Simulation summary

According to DFT (r2SCAN), interstitial H at the C core of the basal 90° Shockley partial in SiC (P63mc) (4H polytype, Burgers vector 1/3⟨1-100⟩, line along ⟨11-20⟩, glide plane (0001), core structure: glide set, with the single-period reconstruction, one defect per 12.3 Å of line) has a distance from H to its nearest atom (at the core, charge 0) of 1.09 Å, a Löwdin charge of H (at the core, charge 0) of 0.17 e, a Hirshfeld moment of H (at the core, charge 0) of 0.02 μB, a distance of its best site from the core's centre (charge 0) of 2.7 Å and an excess Voronoi volume of its best site in the clean core (charge 0) of -0.5 %.

According to DFT (PBEsol), interstitial H at the dislocation whose line lies at 60° to its 1/2⟨110⟩ Burgers vector in rhodium (Fm-3m, no. 225) (Burgers vector b = 1/2⟨110⟩, ξ = ⟨110⟩, glide on (111), linear defect density of 1 per 8.0 Å) has a distance from H to its nearest atom (at the core) of 1.88 Å, a Löwdin charge of H (at the core) of -0.12 e, a distance of its best site from the core's centre of 4.8 Å and an excess Voronoi volume of its best site in the clean core of 5.6 %.

According to DFT (r2SCAN), H interstitial at the P-core 90° Shockley partial dislocation in indium phosphide (F-43m, no. 216) (Burgers vector 1/6⟨112⟩, line along ⟨110⟩, glide plane (111), core structure: glide set, with the double-period reconstruction, one defect per 16.7 Å of line) has a distance from H to its nearest atom (at the core, charge -1) of 1.42 Å, a Löwdin charge of H (at the core, charge -1) of 0.01 e, a distance of its best site from the core's centre (charge -1) of 1.5 Å and an excess Voronoi volume of its best site in the clean core (charge -1) of 0.5 %.

At the DFT (r2SCAN) level, hydrogen on the nitrogen sublattice at a threading mixed dislocation with b = 1/3⟨11-23⟩ in gallium nitride (P6_3mc, no. 186) (Burgers vector b = 1/3⟨11-23⟩, ξ ∥ [0001], glide plane (1-100), most stable core structure found, defect spacing of 10.4 Å along the dislocation line) shows a distance from H to its nearest atom (in the bulk, charge +2) of 2.09 Å and a Löwdin charge of H (in the bulk, charge +2) of -0.15 e.

According to DFT (PBEsol), 1/2⟨111⟩ screw dislocation with an H interstitial in niobium (Im-3m, no. 229) (dislocation with b = 1/2⟨111⟩ lying along ⟨111⟩, defect–image distance 8.5 Å along the line) has a distance from H to its nearest atom (at the core) of 1.97 Å, a Löwdin charge of H (at the core) of -0.12 e, a distance of its best site from the core's centre of 2.2 Å and an excess Voronoi volume of its best site in the clean core of 1.8 %.

According to DFT (PBEsol), H in an interstitial site at the mixed dislocation with b = (1/2)⟨111⟩ and a 71° angle between line and Burgers vector in molybdenum (Im-3m, no. 229) (Burgers vector b = 1/2⟨111⟩, ξ = ⟨111⟩, glide on (110), linear defect density of 1 per 8.1 Å) has a distance from H to its nearest atom (in the bulk) of 1.82 Å and a Löwdin charge of H (in the bulk) of -0.13 e.

At the RPBE level, interstitial H at the prismatic ⟨a⟩ edge dislocation in Co (P63/mmc) (Burgers vector 1/3⟨11-20⟩, line along [0001], glide plane (1-100), one defect per 8.2 Å of line) shows a distance from H to its nearest atom (at the core) of 1.79 Å, a Löwdin charge of H (at the core) of -0.28 e, a Hirshfeld moment of H (at the core) of 0.02 μB, a distance of its best site from the core's centre of 2.6 Å and an excess Voronoi volume of its best site in the clean core of 8.2 %.

At the DFT (PBEsol) level, interstitial H at the 1/2⟨110⟩ 60° dislocation in Cu (Fm-3m) (Burgers vector 1/2⟨110⟩, line along ⟨110⟩, glide plane (111), one defect per 7.6 Å of line) shows a distance from H to its nearest atom (at the core) of 1.79 Å, a Löwdin charge of H (at the core) of -0.35 e, a distance of its best site from the core's centre of 3.4 Å and an excess Voronoi volume of its best site in the clean core of 4.4 %.

At the DFT (PBEsol) level, interstitial hydrogen atom at the 1/2⟨110⟩ edge dislocation in aluminum (Fm-3m, no. 225) (Burgers vector b = 1/2⟨110⟩, ξ = ⟨112⟩, glide on (111), linear defect density of 1 per 9.8 Å) shows a distance from H to its nearest atom (at the core) of 1.87 Å, a Löwdin charge of H (at the core) of -0.07 e, a distance of its best site from the core's centre of 4.2 Å and an excess Voronoi volume of its best site in the clean core of 2.6 %.

According to DFT (r2SCAN), H interstitial at the perfect screw (0°) dislocation in silicon (Fd-3m, no. 227) (Burgers vector 1/2⟨110⟩, line along ⟨110⟩, core structure: glide set, reconstructed with a double period, one defect per 15.4 Å of line) has a distance from H to its nearest atom (in the bulk, charge +1) of 1.59 Å and a Löwdin charge of H (in the bulk, charge +1) of -0.11 e.